First-principles data

According to MACE-MPA-0 (machine-learned potential), the rocksalt LaP(001) surface (12.0 Å thin film) has a surface energy γ of 0.62 J m⁻².

At the LDA level, the (001) surface of Rh (Fm-3m) (11.5 Å film) (remark: doubtful: it includes the strain energy of another functional's geometry) shows a surface energy γ of 3.00 J m⁻².